First-principles data

Formula & Symmetry & System & Functional & Remark & Result \\
\hline
TiSi$_{2}$(001) (Strukturbericht C54, clean surface) & - & surface Ti atom (bonded to 8 Si, and to F of the adsorbate; 0.1 Å above the adsorbate-free surface's top heavy atom; one of 3 alike) beside reacted ClF3 (split into Cl (on Ti) and 3 × F (on Ti)), at a coverage of 0.64/nm² & r2SCAN on r2SCAN+rVV10 geometries & the thin slab distorts; the surface is metastable, as it has a lower form; other products may be lower & Bader charge of Ti (ground state) 1.51 e; Bader charge of Ti (with the core hole, counting its charge) 1.11 e \\
addition channel of the gas-phase MoO$_{2}$Br$_{2}$ + H$_{2}$O reaction leading to MoO(OH)$_{2}$Br$_{2}$ & - & - & ωB97X-D3(BJ) & - & activation entropy at 298 K and 1 bar (from separated reactants, singlet path) -152.1 J/(mol K); zero-point contribution to the activation enthalpy (from separated reactants, singlet path) -0.5 kJ/mol \\
Si(nPr)(OMe)3 adsorbed on 4H-SiC(0001), with one OH on each top Si atom & - & coverage 0.56 per nm², intact & r2SCAN+rVV10 & an idealized termination & net Bader charge on the adsorbate 0.04 e; vacuum level shift on adsorption -0.44 eV \\
bcc Mo(110) / 7.1 N atoms per nm² / bcc W(110) junction & - & stacking listed from the bottom, up to 0.3% strain, close-packed rows aligned & DFT-PBEsol & the same calculation in r2SCAN missed its lab check; an idealized interface & work of separation (at the weakest cut) 4.49 J/m² \\
dissociation of adsorbed CH$_{3}$CH$_{2}$CH$_{2}$CH$_{3}$ into adsorbed CH$_{3}$CH$_{2}$CH$_{2}$CH$_{2}$ and H on Ir(211) & - & - & harmonic transition-state theory on rev-vdW-DF2 & this method missed its lab check on barriers & log10 of the forward rate constant in s⁻¹ (200 °C) 9.5; log10 of the forward rate constant in s⁻¹ (300 °C) 10.0; log10 of the forward rate constant in s⁻¹ (400 °C) 10.3; log10 of the backward rate constant in s⁻¹ (300 °C, per site at unit coverages) 4.4; log10 of the reaction probability per collision from the gas (300 °C) -0.1 \\
zinc-blende InAs & F-43m & Se on As's site, charge +1 & DFT-r2SCAN & the host's gap nearly or wholly closes in this functional & on-site force constant of Se (in any direction) 6.0 eV/Å² \\
N$_{2}$ adsorbed on RhAl(110) exposing both Al and Rh atoms & - & - & detailed balance with unit sticking on rev-vdW-DF2 & this method missed its lab check on binding energies & log10 of the desorption rate constant in s⁻¹ (200 °C) 9.9; log10 of the desorption rate constant in s⁻¹ (300 °C) 10.8; log10 of the desorption rate constant in s⁻¹ (400 °C) 11.4 \\
delta-TiN & - & Ti-vacancy-assisted migration of Ti-site Cu, path: the lowest for long-range travel & DFT-PBEsol & a rival form or path lies close; not checked against measurements & migration volume (positive if pressure raises the barrier) 6.5 Å³; slope of the migration barrier with tensile biaxial strain in the (001) plane (minimum over orientations) -197 meV/%; slope of the migration barrier with tensile biaxial strain in the (001) plane (maximum over orientations) -193 meV/%; slope of the migration barrier with tensile strain under uniaxial stress along [100] (minimum over orientations) -84 meV/%; slope of the migration barrier with tensile strain under uniaxial stress along [100] (maximum over orientations) -80 meV/% \\
gas-phase dissociative ionization e⁻ + Se(SMe)2 → Se(SMe)⁺ + SMe + 2 e⁻ & - & - & PBE0-D3(BJ)//ωB97X-D3(BJ) & not checked against measurements & thermochemical threshold energy at 0 K 10.64 eV \\
Mo(110) surface, no adsorbates or surface termination groups & - & reaction W(CO)6 → W(CO)5* + CO* (dissociative adsorption), 1.12 nm² surface cell & r2SCAN+rVV10 & - & W-C distance at the transition state (a bond that the reaction breaks) 2.49 Å; lower bound on the transition state's imaginary frequency 59 cm-1 \\
splitting of the SiHF-Si bond by HF$_{2}$⁻ at a (100)-type edge atom of a water-solvated ten-atom silicon cage with dangling bonds saturated by hydrogen & - & plus 3 explicit H2O, etchant conc. 1 M, proceeding associatively & r2SCAN-D4/SMD//B3LYP-D4 & this method missed its lab check; no saddle was found, so a constrained structure stands in for it & Gibbs energy of the first transition state relative to the separated reactants (Si-F forms, 25 °C) 36.9 kJ/mol \\
Cu & Fm-3m & in shear on (111) along [-1-12], other stresses relaxed & DFT-r2SCAN & past the first instability in r2SCAN & distance between the Cu-Cu neighbours that the load stretches most (at 14% shear strain) 2.640 Å; distance between the Cu-Cu neighbours that the load stretches most (at 17.5% shear strain) 2.683 Å; distance between the Cu-Cu neighbours that the load stretches most (at 21% shear strain) 2.731 Å; distance between the Cu-Cu neighbours that the load stretches most (at 24.5% shear strain) 2.783 Å; distance between the Cu-Cu neighbours that the load stretches most (at 28% shear strain) 2.835 Å; distance between the Cu-Cu neighbours that the load stretches most (at 31.5% shear strain) 2.890 Å \\
CCHCHCCHCO* dissociation into CHCCHCHC* and CO* on Rh(211) & - & - & rev-vdW-DF2 & this method missed its lab check & activation barrier from the adsorbed reactant 0.57 eV \\
amorphous Si$_{3}$N$_{4}$ with 4.3×10¹⁴ cm⁻² NH$_{2}$ and 4.3×10¹⁴ cm⁻² NH & - & MoO2Br2 adsorbed on a full inhibitor layer of acetylacetone (enol) (bound by Hacac + NH2* → C5H7O2* + NH3; 3.4 per nm²), less one molecule per cell,, 1.16 nm² supercell & transition-state theory on optB88-vdW//r2SCAN+rVV10 & not checked against measurements; one patch of a glass that a learned potential made; the slab has a lower form; with estimated vibrations & Arrhenius activation energy of molecular desorption (400 °C) 1.01 eV; log10 of the rate constant of molecular desorption in s⁻¹ (250 °C) 7.5; log10 of the rate constant of molecular desorption in s⁻¹ (400 °C) 9.7; log10 of the rate constant of molecular desorption in s⁻¹ (550 °C) 11.0 \\
(111)-oriented SrTiO$_{3}$/CaHfO$_{3}$ perovskite superlattice & - & alternating layers 2 and 2 cation planes thick, mechanically free & DFT (LDA) & not checked against measurements & energy relative to 0.5 perovskite SrTiO3 + 0.5 perovskite CaHfO3 124.8 meV per formula unit \\
bare (0001) face of cobalt & - & reaction Hf(NMe2)4 → Hf(NMe2)3* + NMe2* (Hf(NMe2)4 = tetrakis(dimethylamido)hafnium) at a full inhibitor layer of (dimethylamino)trimethylsilane (bound by SiMe3(NMe2) → SiC5H14N* + ½ H2; 2.0 per nm²), less one molecule per cell,, 1.47 nm² supercell & r2SCAN+rVV10 & not checked against measurements; an unconfirmed saddle; the inhibitors move aside, over an unknown barrier & transition-state energy (relative to the separated reactants) -1.50 eV \\